Simulation summary

rev-vdW-DF2 gives Si₃H₈(a) → SiH₃SiHSiH₃(a) + H(a) on Si-terminated NiSi₂(111) predosed to a coverage of 15.6 Ni atoms/nm² (1.15 nm² cell) (remark: this method missed its lab check on clean surfaces' barriers; the barrier may be far too high, as the path may not begin at the reactant's lowest pose; it binds differently on the clean surface) a ΔEa,app (covered − clean), with gas-phase reference states of -2.76 eV.
optB88-vdW//rev-vdW-DF2 predicts that the N(CH₃)₂ ligand dissociation Al(N(CH₃)₂)3* → Al(N(CH₃)₂)2* + N(CH₃)₂* on the Al/Ni-terminated (110) surface of NiAl at a CO precoverage of 8.5 nm⁻² (1.64 nm² cell) (remark: the same calculation in rev-vdW-DF2 missed its lab check on clean surfaces' barriers; the surface itself rearranges; it binds differently on the clean surface) has a ΔEa,app (covered − clean), with gas-phase reference states of 1.82 eV.
optB88-vdW//rev-vdW-DF2 predicts that the reaction (CH₃)₃CNH₂* → CH₃C(CH₂)(CH₃)NH₂* + H* on Ir(111) precovered with 1.9 hfac per nm² (1.61 nm² cell, hfac: hexafluoroacetylacetonate) (remark: the same calculation in rev-vdW-DF2 missed its lab check on clean surfaces' barriers; the clean surface's cell may differ in width) has a ΔEa,app (covered − clean), with gas-phase reference states of -0.52 eV.
optB88-vdW//rev-vdW-DF2 gives breakdown of SiH(CH₃)₃* into SiH(CH₃)₂* and CH₃* on an Mo(110) surface carrying a preadsorbed F layer of 10.7 atoms per nm² (1.12 nm² cell) (remark: the same calculation in rev-vdW-DF2 missed its lab check on clean surfaces' barriers; the layer has a lower arrangement that the search missed; the layer rearranges into a higher form than its reference, and a lower one may exist; only an estimate, as no saddle converged; the clean surface's value is doubtful) a ΔEa,app (covered − clean), with gas-phase reference states of -0.05 eV.
rev-vdW-DF2 predicts that the reaction H2* + Cl* → HCl* + H* on Al-terminated γ-TiAl(110) precovered with 11.0 Cl per nm² (1.37 nm² cell) (remark: this method missed its lab check on clean surfaces' barriers; the layer has a lower arrangement that the search missed; the barrier may be too high, as the path starts above the reactants' lowest state; the surface itself rearranges; the layer rearranges into a lower form than its reference; may include a further rebuilding of the surface; the layer is metastable) has a ΔEa,app (covered − clean), with gas-phase reference states of 1.22 eV.
optB88-vdW//rev-vdW-DF2 gives the reaction Sc(Cp)* → Sc(cyclo[CCHCHCHCH])* + H* on Al/Sc-terminated Al3Sc(111) precovered with 6.9 Sc per nm² (1.16 nm² cell) (remark: the same calculation in rev-vdW-DF2 missed its lab check on clean surfaces' barriers) a ΔEa,app (covered − clean), with gas-phase reference states of -1.52 eV.
rev-vdW-DF2 gives the formation of RhH(PF₃)₃* and PF₃* from RhH(PF₃)₄* on rhodium (111) precovered with NH at an areal density of 5.7 × 10¹⁴ cm⁻² (1.57 nm² cell) (remark: this method missed its lab check on clean surfaces' barriers; it binds differently on the clean surface; the clean surface's value is doubtful) a ΔEa,app (covered − clean), with gas-phase reference states of 0.32 eV.
RPBE//rev-vdW-DF2 predicts that the reaction Ru(tmm)(CO)3* → Ru(tmm)(CO)2* + CO* on Ru(10-15) precovered with 8.9 NH per nm² (1.69 nm² cell, tmm: trimethylenemethane) (remark: the clean surface's value is doubtful) has a ΔEa,app (covered − clean), with gas-phase reference states of 3.50 eV.
optB88-vdW//rev-vdW-DF2 gives H loss from SiH₂I₂* to give SiHI₂* and H* on the Si-terminated (110) facet of Mo₃Si already carrying 8.9 Si adatoms per nm² (1.35 nm² cell) (remark: the same calculation in rev-vdW-DF2 missed its lab check on clean surfaces' barriers; DFT didn't follow the whole path; it binds differently on the clean surface) a ΔEa,app (covered − clean), with gas-phase reference states of 1.14 eV.
optB88-vdW//rev-vdW-DF2 predicts that the reaction Si3H8* → SiH3SiH2SiH2* + H* on Si-terminated CoSi2(111) precovered with 2.7 Me-amd per nm² (1.49 nm² cell, Me-amd: N,N'-dimethylacetamidinate) (remark: the same calculation in rev-vdW-DF2 missed its lab check on clean surfaces' barriers; the layer has a lower arrangement that the search missed; the clean surface's cell may differ in width; the clean surface's value is doubtful) has a ΔEa,app (covered − clean), with gas-phase reference states of 0.43 eV.
optB88-vdW//rev-vdW-DF2 gives the reaction Si3H8* → SiH3SiH2* + SiH3* on Si-terminated IrSi(011) (axes b < a < c) precovered with 8.9 Cl per nm² (1.57 nm² cell) (remark: the same calculation in rev-vdW-DF2 missed its lab check on clean surfaces' barriers; only an estimate, as no saddle converged; it binds differently on the clean surface; the clean surface's value is doubtful) a ΔEa,app (covered − clean), with gas-phase reference states of 2.53 eV.
rev-vdW-DF2 gives the reaction Al(C2H5)3* → Al(C2H5)2* + C2H5* on Al-terminated θ-CuAl2(001) precovered with 6.2 I per nm² (1.46 nm² cell) (remark: this method missed its lab check on clean surfaces' barriers; it binds differently on the clean surface) a ΔEa,app (covered − clean), with gas-phase reference states of 1.62 eV.
RPBE//rev-vdW-DF2 gives the reaction H2* → 2 H* on Si-terminated tetragonal MoSi2(112) precovered with 8.1 Cl per nm² (1.24 nm² cell) (remark: the layer has a lower arrangement that the search missed; the surface itself rearranges; counts from the reactant's rearranged layer; may include a further rebuilding of the surface; DFT didn't follow the whole path; it binds differently on the clean surface) a ΔEa,app (covered − clean), with gas-phase reference states of 0.39 eV.
r²SCAN+rVV10//rev-vdW-DF2 predicts that Cl elimination from adsorbed SiH₃Cl to adsorbed SiH₃ on Si-terminated TaSi₂(101̄2) already carrying 9.2 Cl/nm² (1.53 nm² cell) (remark: the same calculation in rev-vdW-DF2 missed its lab check on clean surfaces' barriers; the layer has a lower arrangement that the search missed; the barrier may be too high, as the path starts above the reactants' lowest state; the surface itself rearranges; counts from the reactant's rearranged layer; the top may be too high, as its layer is in a higher form than the reactant's; may include a further rebuilding of the surface; the layer is metastable; it binds differently on the clean surface) has a ΔEa,app (covered − clean), with gas-phase reference states of 3.49 eV.
r²SCAN+rVV10//rev-vdW-DF2 predicts that the reaction SiH3Cl* → SiH3* + Cl* on Ni/Si-terminated NiSi(111) precovered with 1.7 CH2CHCH2 per nm² (1.16 nm² cell) (remark: the same calculation in rev-vdW-DF2 missed its lab check on clean surfaces' barriers; the clean surface was searched harder than the layer; it binds differently on the clean surface) has a ΔEa,app (covered − clean), with gas-phase reference states of -0.51 eV.